Compound & Space group & Functional & Distance to the next valence band [eV] \\
\hline
trigonal ThInLiBr$_{6}$ & P$\bar{3}$1c, trigonal & r2SCAN+rVV10 & 0.49 \\